Computed values

Ba4O3 (space group P-43m), +1.2% equibiaxial strain in (111) by PBEsol → cell volume per atom 31.0 A^3/atom
TiSi3C4 (space group P-4m2) by GFN1-xTB (tight binding) → elastic stiffness constant C13 133.3 GPa, elastic stiffness constant C33 259.1 GPa, elastic stiffness constant C44 83.75 GPa, polycrystalline Poisson's ratio ν (Hill average) 0.299, polycrystalline longitudinal sound velocity 9.513 km s⁻¹, polycrystalline shear wave velocity 5.091 km s⁻¹